[RPBE//rev-vdW-DF2] CH3CH2OH* → CH3CHOH* + H* on ethylbenzene-precovered Mo(110) (1.7 molecules/nm²), 1.75 nm² cell, PhEt: ethylbenzene (remark: the search may have missed a lower arrangement of the layer): reverse activation barrier from the separately adsorbed products = 1.03 eV
[r2SCAN+rVV10//rev-vdW-DF2] the reaction Si3H8* → SiH3SiH2* + SiH3* on Si-terminated C54-TiSi2(111) precovered with 1.7 C6H6 per nm², 1.82 nm² cell (remark: the same calculation in rev-vdW-DF2 missed its lab check on clean surfaces' barriers): reverse activation barrier from the separately adsorbed products = 1.29 eV, energy of the transition state relative to the gas-phase reactant = 0.05 eV
[RPBE//rev-vdW-DF2] cleavage of SiH3CH3* into SiH2CH3* and H* on the (111) face of Ni/Si-terminated NiSi predosed with 1.9 Me-amd per square nanometre, 1.54 nm² cell, Me-amd: N,N'-dimethylacetamidinate (remark: the layer rearranges into a higher form than its reference, and a lower one may exist; the search may have missed a lower arrangement of the layer): reverse activation barrier from the separately adsorbed products = 1.49 eV
[rev-vdW-DF2] N2O(ads) → NO(ads) + N(ads) on Me-amd-precovered (3.1 nm⁻²) Ru(0001), 1.59 nm² cell, Me-amd: N,N'-dimethylacetamidinate (remark: this method missed its lab check on clean surfaces' barriers; the layer rearranges into a higher form than its reference, and a lower one may exist): reverse activation barrier from the separately adsorbed products = 2.49 eV